When fluorite MgF2 (space group Fm-3m) (-2% uniaxial strain along [110]) is calculated with vdW-DF-cx (remark: doubtful), the hole mass (harmonic mean over directions) is 2.056 m_e.
When SiO2 (space group Pna21) (+0.75% shear strain between [100] and [010]) is calculated with PBEsol, the hole mass (harmonic mean over directions) is 2.761 m_e, the energy relative to the unstrained cell is 0.094 meV/atom and the shear stress is 0.236 GPa.
When AgRbO (space group I4/mmm, No. 139) (-1.5% biaxial strain in the (100) plane) is calculated with GLLB-SC (remark: doubtful), the hole mass (harmonic mean over directions) is 4.151 m_e.
We ran PBE on ScAl2BN4 (space group Pm) and found that its hole mass (harmonic mean over directions) is 1.736 m_e.
We ran PBEsol on Zn2SSe (space group Cm) (+1% biaxial strain in the (100) plane, other dimensions held) and found that its hole mass (harmonic mean over directions) is 0.283 m_e, its energy relative to the unstrained cell is 2.173 meV/atom and its mean in-plane stress, positive in tension is 1.646 GPa.
We ran PBEsol on Mg$_5$S$_4$Se (space group R3m, No. 160) and found that its hole mass (harmonic mean over directions) is 0.688 m_e.
When cubic InKRb2F6 is calculated with PBEsol, the hole mass (harmonic mean over directions) is 2.105 m_e.
We ran rev-vdW-DF2 on SnZnO$_2$ (space group P4mm, No. 99) (at 6 GPa) (remark: doubtful) and found that its hole mass (harmonic mean over directions) is 0.450 m_e.